hybrid DFT (HSE06) predicts that a neutral vacant O site (Va_O) (4-fold site) in monoclinic Al1 O5 Sr1 V1 (C2/c, No. 15) (32-atom host supercell) has a computed gap between filled and empty levels of 2.211 eV, a net spin moment of the cell of 2 μB and a largest spin moment on one atom of 1.258 μB. DFT (r2SCAN) predicts that S substituting for P (next to 2 Ga and 2 In) in In3Ga5P2Sb6 (Pmm2) (1 in 4) has a computed gap between filled and empty levels of 0.000 eV. DFT (r2SCAN) predicts that Pd replacing Cu (PdCu) in orthorhombic Cu2 S3 Si1 (Cmc21, No. 36) (1-in-12 replacement) has a computed gap between filled and empty levels of 0.214 eV. LC-ωPBE gives a neutral vacant Br site (VBr) in tetragonal Br1 Cl1 Li2 (P-4m2, No. 115) (32-atom host supercell) a computed gap between filled and empty levels of 5.938 eV, a net spin moment of the cell of 1 μB and a largest spin moment on one atom of 0.012 μB.